Computed values

InGaZnO4 (amorphous, low density, 5.53 g/cm³), O atom (bonded to 3 In; 2.70 Å from the defect) at an O vacancy (charge 0; the missing O was bonded to 3 In and 1 Ga; nearest metals In at 1.5 Å, Ga at 1.8 Å, In at 2.6 Å, In at 2.7 Å and Ga at 3.2 Å) / r²SCAN (remark: such values missed their lab check; a learned potential made the glass; includes a lasting rearrangement of the glass) / quadrupole coupling C_Q of ¹⁷O: 2.92 MHz / field-gradient asymmetry η: 0.72